Simulation summary

Calculations on the (110) face of VPdAu intermetallic [#44] with DFT-LDA yield a surface energy of 1.9 J m-2.
Calculations on the (120) face of Nb₂AsP [#31] with DFT (PBEsol) yield a surface energy of 1.9 J m-2.
Calculations on the (211) face of GeNb₄Te₈ [#44] with r2SCAN meta-GGA yield a surface energy of 0.4 J m-2.
Calculations on the (100) face of Ca₄LiB₃N₆ [#229] with r2SCAN meta-GGA yield a surface energy of 1.3 J m-2.
With r2SCAN meta-GGA, we obtain for the (110) surface of Rh2As [Fm-3m] a surface energy of 1.6 J m-2.
With r2SCAN meta-GGA, we obtain for the (211) surface of HfRu3 [Pm-3m] a surface energy of 2.5 J m-2.
Calculations on the (101) surface of C11b NbSi2 [I4/mmm] with r2SCAN meta-GGA yield a surface energy of 2.0 J m-2.
Calculations on the (100) face of HfY₃La₃SrO₁₂ [#1] with r2SCAN meta-GGA yield a surface energy of 1.2 J m-2.
Calculations on the (001) face of lithium niobium oxide Li₇Nb₁₂O₂₄ [#2] with r2SCAN meta-GGA yield a surface energy of 0.5 J m-2.
With DFT (PBEsol), we obtain for the (110) surface of NaFe4N4 [I4/m] a surface energy of 0.3 J m-2.
Calculations on the (11-2) surface of Na2OsVO6 [C2/m] with r2SCAN meta-GGA yield a surface energy of 0.9 J m-2.
Calculations on the (100) surface of ScPtZn2 [Pmmn] with r2SCAN meta-GGA yield a surface energy of 1.4 J m-2.
With r2SCAN meta-GGA, we obtain for the (331) face of MgZrIrAl intermetallic [#216] (remark: may be polar) a surface energy of 1.8 J m-2.
With r2SCAN meta-GGA, we obtain for the (211) surface of RuSb2O6 [P42/mnm] a surface energy of 0.5 J m-2.
Calculations on the (111) face of CO₂ (carbon dioxide) [#205] with r²SCAN+rVV10 yield a surface energy of 0.1 J m-2.
With r2SCAN meta-GGA, we obtain for the (210) face of cadmium arsenide CdAs [#61] a surface energy of 0.6 J m-2.
Calculations on the (331) face of barium mercury iridium oxide Ba₂HgIrO₆ [#225] with r²SCAN+rVV10 yield a surface energy of 1.0 J m-2.
Calculations on the (101) surface of Mn7Pd9 [I4/mmm] with r2SCAN meta-GGA yield a surface energy of 1.8 J m-2.
With r2SCAN meta-GGA, we obtain for the (10-11) surface of Mg19SbC2ON7S2 [P63/mmc] (remark: may be polar) a surface energy of 1.2 J m-2.
With r2SCAN meta-GGA, we obtain for the (103) face of MgBaSbBr [#129] a surface energy of 0.3 J m-2.
With r2SCAN meta-GGA, we obtain for the (110) surface of chalcopyrite ZnGeSb2 [I-42d] a surface energy of 0.6 J m-2.
Calculations on the (011) face of MoCs₈As₁₄S₄ [#5] with r²SCAN+rVV10 (remark: perhaps lowered by a distortion) yield a surface energy of 0.2 J m-2.
Calculations on the (001) face of indium niobium oxide InNb₂O₆ [#12] with r2SCAN meta-GGA yield a surface energy of 0.5 J m-2.
With r2SCAN meta-GGA, we obtain for the (121) face of TaAg₂SbO₆ [#44] (remark: may be polar) a surface energy of 1.1 J m-2.